Simulation summary

Q: What does DFT-PBEsol give for a (101)-oriented surface of La4YSn3 (I4/mcm, no. 140) (8.3 Å slab)?
A: The density of states within about 0.2 eV of the Fermi energy is 1.140 states/eV per atom.

Q: What does PET-OMat-S (machine-learned potential) give for Cu5AgSn2Sb2 (Pm)?
A: The Hill-averaged shear modulus GH is 16.06 GPa, the VRH Young's modulus is 45.16 GPa, the highest Γ-point phonon frequency of the simulation cell is 174.3 1/cm, the ΔH_mix relative to Ag3SnSb (P21/m) and Cu3SnSb (P21/m) is 14.94 meV/atom, the Voigt-Reuss-Hill Poisson ratio ν_VRH is 0.406 and the longitudinal sound velocity vl (polycrystalline) is 3.499 km/s.